Calculated properties

formula & symmetry & theory & states at Fermi level with spin-orbit coupling [per eV per atom] \\
\hline
MgInSn2Se5 & Cmc21 & r2SCAN+rVV10 & 0.17 \\